Computed values

We ran HSE06 on a vacancy–iron defect pair (v_N–Fe_Ga) in gallium nitride (charge +1, spin 5/2, about Cs symmetry, nucleus: Ga with 3 N at 1.92 Å, 3.23 Å from the atom with the most spin) (remark: the isotropic part lacks core polarization) and found that its ⁶⁹Ga isotropic hyperfine coupling is 11.0 MHz and its b(⁶⁹Ga) (axial hf term, A∥ = a + 2b) is 1.74 MHz.

We ran PBEsol on HSE06 geometries on Cu on Ga's site in β-Ga2O3 [C2/m] (charge +1, spin 3/2, on the Ga site with 6 O at a mean 2.00 Å, about Cs symmetry, nucleus: Ga with 4 O at 1.82 to 1.89 Å, 3.4 Å from the atom with the most spin, mean of 2 alike) (remark: not a gapped ground state in this method; the isotropic part lacks core polarization) and found that its ⁶⁹Ga isotropic hyperfine coupling is -12.2 MHz and its b(⁶⁹Ga) (axial hf term, A∥ = a + 2b) is 0.77 MHz.

When vanadium (V, which isn't a vacancy) on Ga's site in InGaZnO4 [P2/m] (Ga and Zn ordered in rows, charge +1, spin 1/2, about Cs symmetry, nucleus: Ga with 4 O at 1.85 to 1.87 Å, 3.23 Å from the atom with the most spin) is calculated with DD-PBE0 on HSE06 geometries (remark: the isotropic part lacks core polarization), the ⁶⁹Ga isotropic hyperfine coupling is 1.71 MHz and the b(⁶⁹Ga) (axial hf term, A∥ = a + 2b) is 0.48 MHz.